Al(CH₃CH(CH₂)CH₃)I* → AlI* + CH₃CH(CH₂)CH₃* on the Al-terminated D0_23-ZrAl₃(110) surface
functional: r2SCAN+rVV10//rev-vdW-DF2
remark: the same calculation in rev-vdW-DF2 missed its lab check
activation energy (Ea) relative to the adsorbed reactant state: 0.48 eV

gas-phase ligand exchange between Rh(CH₂CHCH₂)₃ and GeH₄ to form RhH(CH₂CHCH₂)₂ and GeH₃CH₂CHCH₂
functional: ωB97X-D3(BJ)
reacting Rh-C bond length in reactant 1: 2.13 Å
Mayer bond order (MBO) of the reactive Rh–C bond in the first reactant: 1.77
Rh Hirshfeld charge (first reactant): 0.39 e
second reactant's reacting Ge–H bond length: 1.53 Å
MBO(Ge–H) for the reacting bond in the second reactant: 0.96
Hirshfeld (stockholder) charge of germanium in the second reactant: 0.24 e

diplatinum silicide (Pt₂Si) in I4/mmm, freestanding 0.66 nm thick membrane with (101) surface orientation, made, atomic layers: 6, termination: Pt on Si (both faces), unrelaxed first interlayer spacing: 0.82 Å, temperature: 300 K, current direction: [010]
functional: PBEsol + non-self-consistent spin-orbit coupling on rescaled r2SCAN geometries
remark: not checked against measurements
ballistic conductance per width G/W at -0.2 eV relative to the Fermi level: 3.94 G₀/nm
ballistic conductance per width G/W at -0.1 eV relative to the Fermi level: 4.00 G₀/nm
ballistic conductance per width G/W at +0.1 eV relative to the Fermi level: 4.28 G₀/nm
ballistic conductance per width G/W at +0.2 eV relative to the Fermi level: 4.58 G₀/nm

SiO₂/4H-SiC structure with polar interfaces, C atom (bonded to 3 Si at 1.79 Å; 2.2 Å from the defect's centre; 3.9 Å into the 4H-SiC from the interface at the Si face (0001) of 4H-SiC) at a Si vacancy with added 2 H (charge -2; 3.4 Å into the 4H-SiC from the interface at the Si face (0001) of 4H-SiC) in a stack
functional: PBEsol ΔSCF on HSE06 geometries
remark: atoms' shifts narrowly missed their lab check; one small model of the interface
C 1s CLS vs. the mean BE inside defect-free 4H-SiC: -2.36 eV
C 1s core-level shift in the initial-state approximation, relative to the average for atoms inside the 4H-SiC in the absence of the defect: -2.23 eV
C 1s final-state shift with respect to the mean line in the interior of pristine 4H-SiC: -0.13 eV

amorphous In-Ga oxide (In:Ga = 1:2), O atom (bonded to 1 In and 2 Ga; 2.53 Å from the defect) at an O vacancy holding one H (charge +1; as H on metal; the missing O was bonded to 3 Ga; nearest metals Ga at 1.6 Å, Ga at 2.8 Å, Ga at 2.9 Å, In at 3.1 Å and Ga at 3.5 Å)
functional: r2SCAN
remark: not checked against measurements; a learned potential made the glass; without the cell's charged background, about 0.2 eV higher per unit of positive charge; with the core hole its sign may differ
initial-state O 1s binding energy relative to the average for oxygen in the defect-free film: 0.31 eV
change in the atom's initial-state O 1s binding energy on introducing the defect: 0.03 eV

cobalt monoaluminide (CoAl) in Pm-3m, chemical (antisite) disorder, Bragg–Williams order parameter 0.00, with 1 for perfect order and 0 for complete disorder, initialized ferromagnetically
functional: LDA on PBEsol geometries
remark: the lattice partly rebuilt itself on relaxing; a cell changed shape, which a film might not allow
electronic density of states at the Fermi energy, N(EF): 0.89 states/(eV atom)
energy per atom relative to the perfect crystal: 0.385 eV/atom

bare (110)-oriented Mo, band of the rock of CH3 bonded to Al (mixed with the rock of CH3 bonded to Al and Mo; the higher in wavenumber of 2 such; one mode per cell) at the reacting site after the step AlMe3 → AlMe2* + Me*, lateral cell size 1.1 nm²
functional: PBEsol
remark: not checked against measurements; the product may have lower forms
IR intensity per cell with the field normal to the surface: 11 km/mol

SiO₂ on Si₀.₇₅Ge₀.₂₅(001) pseudomorphic to Si, Si dangling bond (backed by two Si and one Ge, a centre of the Pb family) with added S near the interface, depth in Si₀.₇₅Ge₀.₂₅ = 0.9 Å, relative to interface 1
functional: TASK
remark: one site in one model; one charge is only metastable; a lower structure may be missing; the passivant also bonds to other atoms; the defect moves or rebonds away from this site; the same calculation in HSE06 missed its lab check
thermodynamic charge transition level ε(+1/0) referenced to the Si₀.₇₅Ge₀.₂₅ valence band maximum: -0.31 eV

ordered Hf₀.₅Zr₀.₅O₂ in Pc, nearest-neighbor Al_Zr–W_Hf pair, polar orthorhombic phase, Hf and Zr in alternate (001) planes, charge 0, spin 1/2, about C1 symmetry, nucleus: O with 1 W at 1.91 Å, 1 Hf at 2.23 Å and 1 Zr at 2.23 Å, 1.91 Å from the atom with the most spin
functional: DD-PBE0 on HSE06 geometries
isotropic ¹⁷O hyperfine constant A_iso: 1.33 MHz
uniaxial hyperfine constant b of the oxygen-17 nucleus (A∥ = a + 2b): -5.80 MHz
¹⁷O NQCC: 3.09 MHz
net unpaired spin inside the atomic Voronoi polyhedron: 0.033 electrons

InGaZnO₄ (amorphous, OH coverage 6.9 nm⁻²), reaction OH* + EtOH → OEt* + H2O (surface group's replacement), periodic cell with a 1.16 nm² cross section
functional: HSE06-D3(BJ)//r2SCAN+rVV10
remark: one patch of a glass that a learned potential made
lowest unoccupied energy level of the product slab with respect to vacuum, without any gaseous by-product: -3.27 eV

gaseous Y(OH)(OEt)2, name: diethoxo(hydroxo)yttrium
functional: G0W0@ωB97X-D3(BJ)//ωB97X-D3(BJ)
remark: not checked against measurements
electron binding energy of occupied level 13, numbered downward from the highest with degenerate levels taken together: 32.4 eV
electron binding energy of occupied level 14, numbered downward from the highest with degenerate levels taken together: 32.6 eV

Al₂SiO₅ glass, reaction Al-O + HCl → Al-Cl + H-O of one molecule with one Al-O bond, one typical site: 1.81 Å bond, attacked Al with 4 O neighbors, leaving O with 1 Si and 2 Al neighbors, angles to the bond 112° and 122°
functional: transition-state theory on r2SCAN+rVV10
remark: not checked against measurements; a learned potential made the glass; other bonds change too; may be several orders of magnitude too high; the search is unsure in glasses with a metal; no tunnelling or back reaction
base-10 logarithm of the per-bond reaction rate in s⁻¹ under equilibrium with the gas phase (p = 1 bar, T = 25 °C): -27.7

hydroxylated α-Al₂O₃(0001) surface with 15.3 bridging OH groups per nm², band of the antisymmetric deformation of CH3 bonded to C (2 modes per cell) at the reacting site after the step O-SiMe3* + ZnEt2 → O-ZnEt* + SiMe3Et (earlier: SiMe3(NMe2) binds at O-H and loses NMe2 as HNMe2), lateral cell size 1.4 nm²
functional: r2SCAN+rVV10
remark: not checked against measurements; the product may have lower forms
IR intensity per cell with the field normal to the surface: 1.5 km/mol

amorphous ternary oxide containing gallium and zinc in a mole ratio of 1 to 1, Ga atom (bonded to 4 O; 3.79 Å from the defect) at an O vacancy holding one H (charge -1; as H on metal; the missing O was bonded to 2 Ga and 1 Zn; nearest metals Zn at 1.7 Å, Ga at 1.9 Å, Zn at 2.5 Å, Zn at 3.0 Å and Ga at 3.1 Å)
functional: LAK on r2SCAN geometries
remark: such values missed their lab check; a learned potential made the glass; metals trap two of the electrons; includes a lasting rearrangement of the glass; the sign means little, as η is near 1
⁷¹Ga quadrupolar coupling constant C_Q: 18.2 MHz

CO₂ on CO-precovered Ir(111) (7.8 CO/nm²), simulation cell of 1.03 nm² in the surface plane
functional: rev-vdW-DF2
sum of net atomic Bader charges over the adsorbate: -0.01 e
change in work function due to adsorption: -0.01 eV
highest harmonic vibrational frequency of the adsorbate: 2354 cm^-1

titanium trialuminide (TiAl₃) in I4/mmm, He bound to the Al vacancy, lowest of the inequivalent Al sites, He coordinated by 4 Ti and 8 Al, vacancy formation included, He from He gas, removed Al referenced to the pure element
functional: PBEsol on rescaled r2SCAN geometries
remark: not checked against measurements
solution energy E_sol excluding zero-point energy: 3.39 eV
solution energy including r2SCAN zero-point energy: 3.45 eV